YSc2ZrSb2 [#107], W(Zr), site fraction 1/5 by MACE-MPA-0 (machine-learned potential) → energy of substitution 3.07 eV
Ta2AlO6 (100) [#136], 9.3 Å slab by DFT-LDA → calculated smallest direct gap 0.680 eV
Ca2IrNi4Sb3 [#21], As(Sb) (4-fold site), site fraction 1/9 by GAM (remark: doubtful: the cells may differ in a second way, such as a distortion that only some of them made, so their differences needn't come from the stated change) → energy of substitution 0.33 eV
Ca2CuF8 (100) [#12], 8.9 Å slab by GAM → highest spin moment of any atom 0.472 μB
Ga3Bi [P4mm], Si substituting for Ga (next to 4 Bi and 4 Ga), 1 in 24 by DFT-LDA → DOS near EF (about ±0.4 eV) 0.440 states/eV per atom
TaNb2MoC2 [#156], N(C) (next to 6 Nb), site fraction 1/8 by r2SCAN+SOC → DOS near EF (about ±0.4 eV) 0.374 states/eV per atom
PdZnF6 [#148], Ga(Zn), site fraction 1/4 by HSE06 hybrid DFT → calculated largest Eg near the Fermi energy 2.039 eV, calculated HOMO-LUMO gap 0.000 eV, net spin magnetisation per cell 1 μB, highest spin moment of any atom 0.265 μB
ordered Sn0.4Ge0.6S0.4Se0.6 [#8] by TASK → calculated HOMO-LUMO gap 0.116 eV
ZrTeSe4 [#12], two-dimensional (2D) nanosheet, layer count 2 by TM → ionization potential (IP) 5.56 eV
RuRh2Pt [#119] by r2SCAN meta-GGA → a 3.816 Å, c 7.703 Å, ρ 14.86 g/cc, avg. NN distance rNN 2.698 Å, closest atom–atom distance 2.698 Å
ordered Rb0.5Li0.5Br [#129] by PET-OMat-S (machine-learned potential) (remark: doubtful: the cell is unstable against strain in DFT) → C11 11.62 GPa, C12 31.09 GPa, C13 4.75 GPa, C33 28.04 GPa, C44 4.36 GPa
Ru4Rh3 [P63/m], (0001) surface, 6.4 Å film by DFT-LDA → work function 5.26 eV
Sb2Se3 [#14], two-dimensional (2D) nanosheet, 1 ML by HSE06+D3(BJ) → CBM depth below vacuum 3.63 eV; vs expt.: Sb2Se3 (Pnma): electron affinity = 4.15 eV
beta-Ga2Se3 [#9], Co(Ga) (site 2 of 2), site fraction 1/12 by HSE06 hybrid DFT (remark: doubtful: it includes the strain energy of another functional's geometry) → energy of substitution 1.04 eV
MgSc3N [#221], neutral v(Mg), 35 atoms per supercell by HSE06 hybrid DFT → DOS near EF (about ±0.4 eV) 0.555 states/eV per atom
NaCl-type ThN (001), 15.4 Å slab by LDA (VWN) → DOS near EF (about ±0.2 eV) 0.467 states/eV per atom
SrMgCu2Si2 [#164], neutral Cu(Mg), 24 atoms per supercell by HSE06 hybrid DFT → DOS near EF (about ±0.4 eV) 0.346 states/eV per atom
InCu3O2 (110) [#64], 4.6 Å slab by N12 → CBM depth below vacuum 3.19 eV
HfTa3C2As2 (11-20) [#156], 6.6 Å slab by PET-OMat-S (machine-learned potential) → surface energy σ 2.08 J m-2
Mo3Cr [#123], Nb(Mo) (14-fold site), site fraction 1/24 by r2SCAN meta-GGA → a 3.088 Å, c 6.167 Å, average bond length at the dopant site (14 nearest neighbors) 2.868 Å, change in average atomic volume 0.431 %
VSnPtS6 [#8], two-dimensional (2D) nanosheet, 1 ML by rVV10 (remark: doubtful) → ionization potential (IP) 5.98 eV
RhPt2Zn3 [P4/mmm] by r2SCAN meta-GGA → E_form -0.57 eV/atom
ceria (CeO2) [#225], C(O), 3.85% C doping by HSE06 hybrid DFT → calculated HOMO-LUMO gap 1.333 eV, net spin magnetisation per cell 2 μB, highest spin moment of any atom 0.744 μB
Bi5SbS3Te6 [#8], two-dimensional (2D) nanosheet, 1 ML by HSE06+D3(BJ) → electron effective mass 0.15 m0